amorphous SiOCN with 11% H (modelled as Si40O40N18C10H14), reaction Si-N + NH3 → Si-NH2 + H-N of one molecule with one Si-N bond, at one 1.77 Å bond picked as typical, with the attacked Si bonded to 1 O and 3 N, and the leaving N to 3 Si at angles of 119° and 122° to the bond
functional: r2SCAN on r2SCAN+rVV10 geometries
remark: not checked against measurements; the glass is a bond-switching model
encounter complex energy relative to the infinitely separated molecule and glass: -0.26 eV

uncovered (0001) face of ruthenium, band of the symmetric Ru-N stretch of NH bonded to N and two Ru (mixed with the skeletal bend at NH bonded to N and two Ru; skeletal bend at Ru bonded to N and 9 Ru; one mode per cell) at the reacting site after the step N2H4 → NHNH2* + H* (N2H4 dissociates at a bond to H), cell area 1.0 nm²
functional: r2SCAN+rVV10
remark: such values missed their lab check in r2SCAN+rVV10; the product may have lower forms
harmonic vibrational frequency: 501 cm^-1
vibrational wavenumber in the harmonic approximation with hydrogen exchanged for deuterium: 466 cm^-1

amorphous ternary oxide containing indium and zinc in a mole ratio of 5 to 1, O atom (bonded to 4 In; to 3 In and 1 Zn without the defect; 3.45 Å from the defect) at interstitial H (charge -1; as a hydroxyl; nearest metals Zn at 2.5 Å, In at 2.6 Å, In at 2.8 Å, In at 2.9 Å and In at 2.9 Å)
functional: r2SCAN
remark: such values missed their lab check; a learned potential made the glass; it may ionize in a larger cell; metals trap two of the electrons, and in HSE06 such forms are almost never as stable as charge +1; includes a lasting rearrangement of the glass
nuclear quadrupole coupling constant C_Q of ¹⁷O: 2.28 MHz
quadrupolar asymmetry: 0.46

monoclinic Ga₂O₃, N-on-O substitution, charge 0, spin 1/2, on the O site with 3 Ga at a mean 1.87 Å, about Cs symmetry, nucleus: O with 3 Ga at 1.84 to 1.95 Å, 2.95 Å from the atom with the most spin
functional: HSE06
smallest-magnitude principal value of the ¹⁷O hyperfine tensor: -0.31 MHz
¹⁷O principal hyperfine coupling constant (middle by magnitude): -0.32 MHz
¹⁷O principal hyperfine coupling constant (largest in magnitude): -13.1 MHz
core-polarization contribution to the ¹⁷O isotropic hyperfine coupling constant: 3.37 MHz